DFT results

[DFT (PBEsol)] Si2CGe (R3m), neutral C-on-Ge antisite, 28-atom cell, from the pure elements: E_form = -0.52 eV
[PET-MAD-S 1.6 (machine-learned potential)] ZrN (P63/mmc), neutral missing N atom, 36-atom supercell, N-rich conditions: E_form = 3.63 eV
[DFT (r2SCAN)] Fe7Ru (P-6m2), neutral Fe vacancy (site 3 of 3), 24-atom cell, Ru-rich (remark: doubtful): E_form = -1.88 eV
[PET-MAD-S 1.6 (machine-learned potential)] CuSe2 (Pa-3), neutral missing Se atom, 24-atom supercell, Se-rich conditions: E_form = 0.97 eV
[LAK] TiNiSi4 (R-3m), neutral Ti-on-Si antisite (7-fold site), 24-atom cell, from the pure elements (remark: doubtful: it includes the strain energy of another functional's geometry): E_form = 1.92 eV
[PET-OMAD-S (machine-learned potential)] Ti2CSn MAX phase, neutral C self-interstitial, biaxially strained by +1.6% in the (0001) plane (ordered-cell indices), supercell of 32 atoms, chemical potentials of the pure elements: E_form = 2.23 eV
[DFT (PBEsol)] VTaNbC3 (P3m1), neutral Ta-on-Nb antisite defect, 24-atom supercell, referenced to the pure elements: E_form = -0.15 eV
[RPBE] Si3H, neutral Si vacancy (site 3 of 3) in a sheet, 32-atom cell, H-rich (remark: doubtful: it includes the strain energy of another functional's geometry): E_form = 2.96 eV
[MACE-MPA-0 (machine-learned potential)] Na4SnO4 (P-1), neutral missing Sn atom, 36-atom supercell, referenced to the pure elements: E_form = 9.90 eV
[DFT (LDA)] MoCr3B4 (Amm2), neutral missing Cr atom (site 1 of 2), 24-atom supercell, referenced to the pure elements (remark: doubtful: it includes the strain energy of another functional's geometry): E_form = 2.67 eV
[DFT (PBE)] LaScNb2O8 (I-4), neutral O interstitial, 24-atom cell, from the pure elements: E_form = 2.69 eV
[MACE-MPA-0 (machine-learned potential)] ordered TiNCl0.5Br0.5, neutral missing Ti atom (site 2 of 2) in a sheet, 24-atom supercell, referenced to the pure elements: E_form = 8.06 eV
[PBE+D3(BJ)] WTiS2Te2 (P-6m2), neutral W-on-Ti antisite defect, 24-atom supercell, referenced to the pure elements: E_form = 1.81 eV
[DFT (r2SCAN)] NaPt3B (P6/mmm), neutral missing Na atom (14-fold site), 30-atom supercell, referenced to the pure elements: E_form = 1.69 eV
[optB88-vdW] Ta3Ti2C5 (C2/m), neutral C vacancy (site 3 of 3), 30-atom cell, from the pure elements (remark: doubtful: it includes the strain energy of another functional's geometry): E_form = 1.04 eV
[AM05] B2Al3P4As (R3m), neutral missing P atom (site 3 of 4), 40-atom supercell, referenced to the pure elements (remark: doubtful: it includes the strain energy of another functional's geometry): E_form = 3.27 eV
[DFT (PBEsol)] Ti3CN2 (P-3m1), neutral missing Ti atom (next to 6 N), 24-atom supercell, referenced to the pure elements (remark: doubtful: it includes the strain energy of another functional's geometry): E_form = 4.81 eV
[PBE+D3(BJ)] TaMoSe4 (P-6m2), neutral Mo-on-Ta antisite defect, 24-atom supercell, referenced to the pure elements: E_form = 0.32 eV
[SevenNet-l3i5 (machine-learned potential)] Au3AgIn (P3m1), neutral Au vacancy (next to 3 Ag, 6 Au and 2 In), 30-atom cell, from the pure elements: E_form = 0.39 eV
[DFT (PBEsol)] AgLi5AlSn (R3m), neutral missing Li atom (next to 3 Ag, 3 Al, 7 Li and 1 Sn), 32-atom supercell, referenced to the pure elements (remark: doubtful): E_form = 1.13 eV
[DFT (PBE)] TaTi3Si4 (Pmmm), neutral missing Ta atom, 32-atom supercell, referenced to the pure elements: E_form = 1.26 eV
[PW91] LiCoAs (P4/nmm), neutral missing Co atom, 24-atom supercell, referenced to the pure elements (remark: doubtful: it includes the strain energy of another functional's geometry): E_form = 0.72 eV
[DFT (PBEsol)] CoAl5 (P2/m), neutral Al-on-Co antisite defect, +2% equibiaxial strain in (001) ∥ cubic {111}, supercell size: 24 atoms, μ at the Co-rich limit (remark: doubtful: it includes the strain energy of another functional's geometry): E_form = 0.82 eV
[PET-MAD-S 1.6 (machine-learned potential)] ordered Sn0.2Si0.3Ge0.5 (Cm), neutral missing Sn atom, 30-atom supercell, referenced to the pure elements: E_form = 2.57 eV